When the gas-phase reaction [GaH2Br]2 → 2 GaH2Br is calculated with a collision-limit estimate on ωB97M-V//PBE0-D3(BJ) (remark: not checked against measurements), the log10 of the upper-bound first-order rate constant (s⁻¹) in the high-pressure limit at 200 °C is 7.0, the log10 of the upper-bound first-order rate constant (s⁻¹) in the high-pressure limit at 300 °C is 8.9 and the log10 of the upper-bound first-order rate constant (s⁻¹) in the high-pressure limit at 400 °C is 10.2. When the gas-phase reaction BiMe2(SMe) → BiMe2 + SMe is calculated with a collision-limit estimate on ωB97M-V//PBE0-D3(BJ) (remark: not checked against measurements), the log10 of the upper-bound first-order rate constant (s⁻¹) in the high-pressure limit at 200 °C is -5.9, the log10 of the upper-bound first-order rate constant (s⁻¹) in the high-pressure limit at 300 °C is -1.7 and the log10 of the upper-bound first-order rate constant (s⁻¹) in the high-pressure limit at 400 °C is 1.3.